## amorphous InGaZnO$_4$ with a surface OH density of 6.9 nm⁻², surface O atom (bonded to Ga and In, and to Ta of the adsorbate; 0.4 Å below the adsorbate-free surface's top heavy atom) beside the adsorbed product of the step O-Ta(NMe2)4* + H2O → O-Ta(NMe2)3(OH)* + HNMe2 (earlier: Ta(NMe2)5 binds at O-H and loses NMe2 as HNMe2), areal coverage of 0.86 per square nanometer
r2SCAN on r2SCAN+rVV10 geometries results
remark: one small patch, and a learned potential made the glass; the surface is metastable, as it has a lower form; the product may have lower forms
Bader charge on O in the ground state: -1.27 e
Bader charge on O in the core-hole state, including the charge of the hole: -0.79 e

## InAlP2 (P-4m2) with Ge on 6.25% of the In sites (6.8×10²⁰ cm⁻³), ordered alloy, periodic array of neutral dopants, at the undoped r2SCAN lattice, no spin-orbit coupling
LAK on r2SCAN geometries results
remark: not checked against measurements
Ge contribution to the conduction band minimum: 5.5 %
minority-minus-majority spin splitting of the conduction band minimum (CBM): 0.031 eV

## gaseous SnClI, name: chloroiodotin
binary-encounter-Bethe (BEB) theory on Hartree-Fock orbitals with an ωB97M-V threshold results
remark: this method missed its lab check
maximum total EI cross section: 12.6 Å²

## HfCl$_4$ + HBr → HfBrCl$_3$ + HCl (gas-phase protonolysis)
ωB97X-D3(BJ) results
singlet TS entropy relative to isolated reactants (T = 298 K, p = 1 bar): -133.0 J/(mol K)
ZPE contribution to ΔH‡ relative to the separated reactants on the singlet surface: -2.4 kJ/mol

## alpha-GaN, (Cd$_{\mathrm{Ga}}$ + Li$_{\mathrm{i}}$) complex, charge 0, atom: Li with 3 N at 1.95 to 1.97 Å, 5 Ga at 2.35 to 2.39 Å and 1 Cd at 2.40 Å, part of the defect
r2SCAN ΔSCF results
remark: such values missed their lab check, which had only other elements
Li 1s binding energy minus that of lithium substituting for gallium in charge state -2: 3.42 eV
Li 1s BE shift due to initial-state effects, relative to the Li-on-Ga defect at q = -2: 3.86 eV
final-state component of the Li 1s CLS (vs. Li_Ga with q = -2): -0.44 eV

## argutite (GeO$_2$), Cd$_{\mathrm{Ge}}$, charge -1, spin 1/2, about D2h symmetry, nucleus: Ge with 6 O at 1.83 to 1.93 Å, 2.92 Å from the atom with the most spin, mean of 2 alike
r2SCAN on HSE06 geometries results
remark: the isotropic part lacks core polarization
⁷³Ge isotropic HF parameter a: 9.71 MHz
anisotropic ⁷³Ge hyperfine coupling constant b (A∥ = a + 2b): -0.13 MHz

## Se vacancy near the interface of amorphous Al$_2$O$_3$ on monolayer WSe$_2$, depth 1.5 Å in the WSe$_2$ monolayer from interface 2, 3 W neighbours
HSE06+D3(BJ) results
remark: one site in one model; not converged with the cell's size; this method missed its lab check
frozen-geometry -1 → -2 transition level above the valence-band top of monolayer WSe$_2$: 1.98 eV
lattice relaxation energy following the vertical -1 → -2 transition: 0.25 eV
frozen-geometry -2 → -1 transition level above the valence-band top of monolayer WSe$_2$: 1.49 eV
lattice relaxation energy following the vertical -2 → -1 transition: 0.24 eV
configuration coordinate displacement ΔQ for the -1/-2 transition: 4.1 amu^½ Å

## nitrogen vacancy with an added hydrogen atom near the interface of Al$_2$SiO$_5$ deposited on GaN(0001), 0.8 Å from the Al$_2$SiO$_5$/N-face GaN(000$\bar{1}$) interface (interface 2), on the GaN side
r2SCAN results
remark: one site in one model; the passivant doesn't stay bonded at the defect; its depth differs with its charge; this method missed its lab check
O-H bond length, charge state +2: 1.015 angstrom
ω$_e$ of the O-H stretch, charge state +2: 2786 1/cm
anharmonic ν̃(O–H) stretch, charge state +2: 2316 1/cm
harmonic O–D stretching frequency, charge state +2: 2028 1/cm
anharmonic fundamental O–²H stretch wavenumber, charge state +2: 1787 1/cm

## a-In-Ga-O (cation ratio In:Ga = 1:2), O atom (bonded to 1 In and 2 Ga; 3.17 Å from the defect) at an O vacancy (charge 0; the missing O was bonded to 3 Ga; nearest metals Ga at 1.5 Å, In at 2.2 Å, Ga at 2.8 Å, Ga at 2.9 Å and Ga at 3.4 Å)
LAK on r2SCAN geometries results
remark: such values missed their lab check; a learned potential made the glass
oxygen-17 quadrupolar coupling C_Q: 4.01 MHz

## B$_2$H$_6$ on clean hexagonal La$_2$O$_3$(0001), coverage 0.83 per nm², reacted: 1 of its B on 1 O, 3 of its H on 1 La, 1 of its B on 1 La, rearranged, and in the adsorbate 1 B-H bond opened
rev-vdW-DF2//r2SCAN+rVV10 results
remark: not checked against measurements; other products may be lower
reactive adsorption energy from the gas (negative if exothermic): -1.57 eV

## reaction MoH2(EtCp)2* → MoH2(cyclo[C(CH2CH2)CHCHCHCH])(EtCp)* + H* on Mo(110) precovered with 9.1 O per nm², cell cross-section 1.75 nm^2
RPBE//rev-vdW-DF2 results
apparent activation energy relative to the gas-phase reactant: 0.90 eV
transition-state energy relative to that on the clean surface, both referenced to the gas phase: 2.06 eV

## a-Ga-Zn-O (cation ratio Ga:Zn = 5:1), O atom (bonded to 2 Ga and 1 Zn; 3.74 Å from the defect) at interstitial H (charge -1; as H on metal; nearest metals Zn at 1.7 Å, Ga at 1.7 Å, Ga at 2.6 Å, Ga at 2.6 Å and Ga at 3.3 Å)
r2SCAN results
remark: such values missed their lab check; a learned potential made the glass; usually not the lowest form at this charge
oxygen-17 quadrupolar coupling C_Q: 5.56 MHz
η$_Q$: 0.29

## WC [P$\bar{6}$m2, hexagonal], unsupported (0001) film with a thickness of 0.71 nm, made, thickness 5 atomic layers, two W-terminated surfaces, plus an ordered top-side H adlayer, areal density 6.8 at./nm², T = 300 K, I ∥ [1$\bar{1}$00]
PBEsol + non-self-consistent spin-orbit coupling on rescaled r2SCAN geometries results
remark: not checked against measurements
ballistic conductance per unit width at E − E$_F$ = -0.2 eV: 5.98 G₀/nm
ballistic conductance per unit width at E − E$_F$ = -0.1 eV: 6.20 G₀/nm
ballistic conductance per unit width at E − E$_F$ = +0.1 eV: 5.97 G₀/nm
ballistic conductance per unit width at E − E$_F$ = +0.2 eV: 5.91 G₀/nm

## single Cd atom on suspended single-layer 1T-HfSe$_2$ with one V_Se in the top face
HSE06+rVV10 on r2SCAN+rVV10 geometries results
remark: the same calculation in r2SCAN+rVV10 missed its lab check
E$_{bind}$ at the most favourable binding site, free-atom reference, positive when bound: 1.36 eV
penetration transition-state energy vs. free atom: 1.52 eV
energy of the lowest-energy site referenced to the adatom on the pristine sheet: -1.10 eV
energy relative to an adatom on the pristine sheet at the transition state for passing through: 1.78 eV

## α-quartz SiO$_2$, (C$_{\mathrm{O}}$ + Cu$_{\mathrm{i}}$) complex, spin magnetic moments of 1 and 0 μB in charge states -2 and -3, respectively, metastable in charge state -3
r2SCAN results
remark: one charge is never the lowest (negative U); an unsure charge correction
configuration coordinate displacement ΔQ for the -2/-3 transition: 5.17 amu^½ Å
ΔR$_{max}$ between charge states -2 and -3: 0.49 angstrom

## reaction Al(iPr-amd)(CH3)* → Al(CH3)* + iPr-amd* on Al/Cu-terminated η2-CuAl(001) (axes b < c < a), iPr-amd: N,N'-diisopropylacetamidinate
rev-vdW-DF2 results
remark: the barrier may be far too high, as the path may not begin at the reactant's lowest pose
Al-N separation at the saddle point for the dissociating bond: 2.72 angstrom
magnitude of the imaginary frequency at the transition state in the rigid-slab approximation: 77 1/cm
Bader charge on the adsorbate in the transition state (net): -0.35 e
zero-point energy correction to the forward activation energy: 0.01 eV